First-principles data

Mn5Co3PtNi (P4mm, No. 99)
functional: DFT-LDA
calculated bandgap energy: 0.0 eV

AgZnF3 (Pm-3m, No. 221)
functional: r²SCAN+SOC
calculated bandgap energy: 2.0 eV

Ag2IrBr6 (Fm-3m, No. 225)
functional: rMGGAC
electronic density of states near the Fermi level (within about 0.2 eV): 0.782 states/eV per atom

In6AlAs6P (R3m, No. 160)
functional: SevenNet-l3i5 (machine-learned potential)
bulk elastic modulus: 52 GPa

RhCo6 (C2/m)
functional: GGA-PBEsol
V/N: 11 Å³ per atom

Ba6NiAg (P-31c, No. 163)
functional: GGA-PBEsol
remark: without LO-TO splitting
highest phonon wavenumber at q = 0 (without LO–TO splitting): 106 cm⁻¹

ScWMo4 (C2/m, No. 12)
functional: r²SCAN
calculated bandgap energy: 0.0 eV

Se2S (P21, No. 4)
functional: DD-PBE0
calculated minimum direct energy gap: 2.648 eV

HfTiPtS6 (Cm, No. 8)
functional: BEEF-vdW
hole effective mass (harmonic mean over directions): 1.122 m_0

Mn3Mg3Se2Te4 (Cm, No. 8)
functional: r²SCAN
largest local magnetic moment (spin contribution): 4.425 μB

calcium acetylide (I4/mmm, No. 139), +4.5% biaxial strain parallel to (001), zero out-of-plane strain
functional: SevenNet-0+D3(BJ) (machine-learned potential)
E_strain: 23.52 meV atom⁻¹
average in-plane stress (tensile positive): 4.785 GPa

In3Ga5Se5S3 (P3m1, No. 156), (0001) plane strained biaxially by -1.5%
functional: rev-vdW-DF2
V/N: 25 Å³ per atom